Calculated properties

tetragonal ordered In0.5Al0.5P (space group P-4m2, tetragonal), Li(In) center by HSE06 (remark: this charge state isn't settled) → d_min(Li–P), q = +4 2.54 Å, displacement of Li from the lattice site in charge state +4 2.48 Å